GGA-PBEsol predicts that the (001) surface plane of orthorhombic MnCo₂ (Cmcm, #63) (7.8 Å film) (remark: doubtful) has a net magnetic moment μ of 0.04 μ_B/atom.
HSE predicts that Y4SbBi3 (P2/c) (remark: doubtful) has a near-Fermi-level density of states (DOS, window half-width ≈ 0.4 eV) of 0.091 states/eV per atom.
r²SCAN predicts that Liᵢ× in trigonal Pb₃Zr₂TiO₉ (P3m1, #156) (30-atom cell) has a greatest distance moved by any host atom of 0.753 Å.
GGA-PBEsol gives the (100) surface plane of tetragonal ZrTiCu (P4/nmm, #129) (6.1 Å film) a surface energy of 2.18 J/m².
LDA predicts that Nb_Mo (site 1 of 2) in monoclinic TaWMo₂Se₈ (Cm, #8) (1 in 4) (remark: doubtful: it includes the strain energy of another functional's geometry) has an energy of substitution of -0.61 eV.
PBEsol+DMFT predicts that Al_Co× (site 1 of 2) in orthorhombic Ru₂Co₃NiAl₆ (Pmmm, #47) (24-atom cell) has a largest persistent d-electron local moment in the paramagnet of 0.297 μ_B and a largest instantaneous d-shell magnetic moment of 1.349 μ_B.
rSCAN predicts that monoclinic CaMnIrO₄ (P2/m, #10) has a near-Fermi-level density of states (DOS, window half-width ≈ 0.4 eV) of 0.198 states/eV per atom, a near-E_F spin polarization of 69.15 % and a maximum spin magnetic moment on a single atom of 3.727 μ_B.
GGA-PBEsol gives monoclinic BaSrCaTaO₆ (Cm, #8) (remark: doubtful: the cell and its end members may not have kept one structure) an energy of mixing ΔE_mix (reference states: Ba₂CaTaO₆ and Sr₂CaTaO₆, both in space group C2/m) of 3.746 meV/atom.
GGA-PBEsol predicts that Rh_Co (14-fold site) in monoclinic RuCo₂Ni₂Al₅ (Cm, #8) (1 in 6) has an energy of substitution of -0.92 eV.
GGA-PBEsol gives the (100) surface plane of tetragonal In₄AlP₃Sb₂ (I-4m2, #119) (4.3 Å film) an IP of 4.74 eV.
r²SCAN gives Rh_Ru in B2 RuAl (1 in 16) a near-Fermi-level density of states (DOS, window half-width ≈ 0.4 eV) of 0.705 states/eV per atom.
r²SCAN gives Oᵢ× in monoclinic Na₂ZnGeO₄ (Pc, #7) (32-atom cell) a greatest distance moved by any host atom of 0.635 Å.
r²SCAN gives the (110) surface plane of tetragonal Ir₄Zn₅ (I4/mmm, #139) (11.2 Å film) a surface energy of 2.38 J/m².
r²SCAN predicts that S_Te in trigonal Ni₂AgTe₃ (P-3m1, #164) (1 in 18) has an energy of substitution of -0.42 eV.
AM05 gives Biᵢ× in monoclinic Sr₂AuBiO₆ (C2/m, #12) (50-atom cell) a total spin magnetic moment of the cell of 0.992 μ_B and a maximum spin magnetic moment on a single atom of 0.130 μ_B.
HSE predicts that rhombohedral ordered GeTe₀.₇₅Se₀.₂₅ (R-3m, #166) (remark: doubtful: it includes the strain energy of another functional's geometry) has an energy of mixing ΔE_mix (reference states: GeTe and GeSe, both in space group R-3m) of 5.514 meV/atom.